Simulation summary

Formula	Symmetry	Case	Method	Remark	Result
CH/Si-terminated Mo$_{3}$Si(110) with an N precoverage of 11.8 nm⁻²	-	surface cell area 1.35 nm²	r2SCAN+rVV10//rev-vdW-DF2	the same calculation in rev-vdW-DF2 missed its lab check on clean surfaces; the surface itself rearranges; the layer rearranges into a higher form than its reference, and a lower one may exist; the layer has a lower arrangement that the search missed; may include a further rebuilding of the surface	formation energy (reference species: CH$_{4}$(g), H$_{2}$(g)) 0.58 eV; change in adsorption energy relative to the clean surface (positive = weaker binding) -0.89 eV
Ti(CH3)Cl3 adsorbed on Al-terminated γ-TiAl(110) precovered with 8.8 CH3 per nm²	-	1.37 nm² cell	rev-vdW-DF2	the surface itself rearranges; the layer has a lower arrangement that the search missed; the search may have missed a lower arrangement of the layer; may include a further rebuilding of the surface; the layer is metastable	shortest bond from adsorbate Ti to surface Ti 2.72 angstrom; shortest interfacial Ti–Al bond, adsorbate Ti to surface Al 2.77 angstrom; shortest interfacial C–Al bond, adsorbate C to surface Al 2.19 angstrom; shortest interfacial Cl–Al bond, adsorbate Cl to surface Al 2.38 angstrom; intra-adsorbate Ti–C bond length 2.29 angstrom; largest C-H bond length inside the adsorbate 1.11 angstrom
wurtzite AlN	P63mc	Zn on Al's site, charge 0, spin 1/2, about C3v symmetry, nucleus: Al with 4 N at 1.87 to 1.90 Å, 1.9 Å from the atom with the most spin, mean of 3 alike	PBEsol on HSE06 geometries	-	²⁷Al quadrupolar coupling constant 4.31 MHz; local spin population from Voronoi analysis 0.000 electrons
bixbyite indium sesquioxide	Ia$\bar{3}$, no. 206	nitrogen on the oxygen site paired with nitrogen on the oxygen site (N$_{O}$–N$_{O}$), charge +2, spin 1, about C2 symmetry, nucleus: O with 4 In at 2.13 to 2.25 Å, 3.5 Å from the atom with the most spin, mean of 2 alike	DFT-HSE06	-	a$_{iso}$(¹⁷O) -2.38 MHz; anisotropic ¹⁷O hyperfine coupling constant b (A∥ = a + 2b) -0.96 MHz; oxygen-17 quadrupole coupling constant (QCC) 1.78 MHz; electric field gradient asymmetry parameter 0.37; local spin population from Voronoi analysis 0.011 electrons; site-projected net spin of s character (PAW sphere) 0.001 electrons
clean m-HfO$_{2}$($\bar{1}$11)	-	surface O atom (bonded to 3 Hf, and to Sn of the adsorbate; 0.4 Å below the adsorbate-free surface's top heavy atom) beside intact adsorbed Sn(NMe2)4, adsorption density 0.76 nm⁻²	HSE06 ΔSCF on r2SCAN+rVV10 geometries	its lab check passed, but had no case like this	O 1s BE (vs. E$_{vac}$ of the adsorbate-free surface, one-point calibration to experiment) 535.20 eV; O 1s BE shift from the substrate signal -0.29 eV
hafnon (hafnium orthosilicate)	-	phosphorus on the silicon site paired with fluorine on the oxygen site (P$_{Si}$–F$_{O}$), charge +1, spin 1/2, about Cs symmetry, nucleus: O with 1 P at 1.54 Å and 2 Hf at 2.20 to 2.41 Å, 1.54 Å from the atom with the most spin, mean of 2 alike	r2SCAN on HSE06 geometries	this charge is never the stable one	oxygen-17 quadrupole coupling constant (QCC) -5.18 MHz; local spin population from Voronoi analysis 0.087 electrons
amorphous In-Zn oxide (In:Zn = 1:5)	-	O atom (bonded to 4 Zn; 2.90 Å from the defect) at interstitial H (charge -1; as H on metal; nearest metals Zn at 1.6 Å, Zn at 1.9 Å, Zn at 2.1 Å, Zn at 3.0 Å and Zn at 3.1 Å)	DFT-r2SCAN	such values missed their lab check; a learned potential made the glass; usually not the lowest form at this charge	NQCC C_Q for ¹⁷O -1.87 MHz; quadrupolar asymmetry parameter η$_{Q}$ 0.48
3C-SiC crystal (F-43m) with 3.0×10²¹ oxygen atoms per cubic centimeter incorporated on 6.25% of its silicon sites	-	periodic doping, neutral dopants in a C$_{2v}$ configuration, cell held at the pristine r2SCAN size and shape, no spin-orbit interaction	HSE06 on r2SCAN geometries	not checked against measurements	doping-induced valence-band-edge shift ΔE$_{v}$ for the lowest split component (majority spin) -0.261 eV; spectral weight w of the lowest-lying sublevel of the majority-spin valence-band edge 29 %; doping-induced shift of the second-lowest level of the split valence band edge (majority spin) -0.014 eV; spectral weight of the next-to-lowest majority-spin level formed by the splitting of the top of the valence band 44 %; doping shift of level 3 (counted upward in energy) of the split VBM, majority spin 0.368 eV; spectral weight of the third-lowest level into which the valence band edge splits, majority spin 16 %
a-InGaZnO (In:Ga:Zn = 1:2:1)	-	In atom (bonded to 5 O; 3.28 Å from the defect) at an O vacancy (charge 0; the missing O was bonded to 2 In, 1 Ga and 1 Zn; nearest metals Zn at 1.7 Å, In at 2.1 Å, In at 2.1 Å, Ga at 2.5 Å and In at 3.3 Å)	LAK on r2SCAN geometries	such values missed their lab check, which had only other elements; a learned potential made the glass	¹¹⁵In NQCC (C_Q) -108 MHz
HCl dissociation (HCl* → Cl* + H*) on RuAl(100), Al terminated, at a Cl precoverage of 5.6 per nm²	-	surface cell area 1.07 nm²	harmonic transition-state theory on r2SCAN+rVV10//rev-vdW-DF2	the same calculation in rev-vdW-DF2 missed its lab check on clean surfaces' barriers; the search may have missed a lower arrangement of the layer; any barrier to entering the layer is left out	decadic logarithm of the reactive sticking coefficient at 300 °C in the absence of blocking by the layer 0.0
W(NtBu)2(NMe2)2 adsorbed on bare TiN(111), ending in Ti	-	coverage 0.68 per nm², reacted: split into WC10H24N3 (on Ti), C2H5N (on Ti) and H (on Ti), 1 W-N and 1 C-H bonds opened	vdW-DF2	the same calculation in r2SCAN+rVV10 missed its lab check; other products may be lower	reactive chemisorption energy, gas-phase reference (negative = exothermic) -5.56 eV
Ge dangling bond backed by two Si and one Ge near the interface of SiO$_{2}$ on relaxed Si$_{0.5}$Ge$_{0.5}$(001)	-	0.5 Å into the Si0.5Ge0.5 from interface 2, total charge +1, reaction: Ge-H → bare Ge + H in a nearby bond	HISS + transition-state theory with a kT/h prefactor	one path at one site in one model; the products have a lower arrangement; the same calculation in HSE06 missed its lab check	decadic logarithm of the ZPVE-corrected rate constant of the reverse reaction in s⁻¹ at 125 °C 5.3; decadic logarithm of the ZPVE-corrected rate constant of the reverse reaction in s⁻¹ at 400 °C 8.7
cuprite (dicopper oxide)	-	magnesium on the copper site (Mg$_{Cu}$), total magnetic moment 1 μB for q = 0 and 0 μB for q = -1, metastable configuration at q = 0	DFT-HSE06	-	(0/1-) defect level above the top of the valence band 1.69 eV; (0/1-) defect level below the bottom of the conduction band 0.34 eV
α-quartz SiO$_{2}$(0001) slab with 9.7 F nm⁻² on the surface	-	etch step (*O)2SiF2 + Cl2(g) → (*O)SiClF2 + *OCl (Cl2 breaking the Si-O back bond), 1.44 nm² surface cell	transition-state theory on HSE06-D3(BJ)//r2SCAN+rVV10	r2SCAN+rVV10 missed its lab check on barriers; a lower path may exist	log10 r (r in s⁻¹ per free site) from the gas phase at 1 Torr, 25 °C -45.5; log10 r (r in s⁻¹ per free site) from the gas phase at 1 Torr, 250 °C -25.1; log10 r (r in s⁻¹ per free site) from the gas phase at 1 Torr, 600 °C -14.1; log10 of the surface reaction rate constant in s⁻¹ at 25 °C, from the adsorbed state -38.6; log10 of the surface reaction rate constant in s⁻¹ at 250 °C, from the adsorbed state -17.2
amorphous Ga-Zn oxide (Ga:Zn = 2:1)	-	Ga atom (neighbours O at 1.82, 1.83 and 1.86 Å; H at 1.60 Å; nearest metal Ga at 2.95 Å; 1.6 Å from the defect) at an O vacancy holding two H (charge 0; as two H on metals; the missing O was bonded to 2 Ga and 1 Zn; nearest metals Ga at 1.7 Å, Ga at 1.9 Å, Zn at 2.0 Å, Zn at 3.0 Å and Ga at 3.1 Å)	HSE06 on r2SCAN geometries	such values missed their lab check; a learned potential made the glass	gallium-71 quadrupolar coupling C_Q 10.9 MHz; quadrupolar asymmetry parameter η$_{Q}$ 0.81
pristine Ni(111)	-	ordered monolayer of the thiol C11H25NS (R-SH → RS* + ½ H2, R = 11-aminoundecyl), coverage 3.85 molecules nm⁻², 1 per surface cell	r2SCAN+rVV10 on rev-vdW-DF2 geometries	not checked against measurements	average reaction energy per adsorbate (uncoated surface and gas as reference, negative = favourable) -2.75 eV; bare-substrate work function 5.00 eV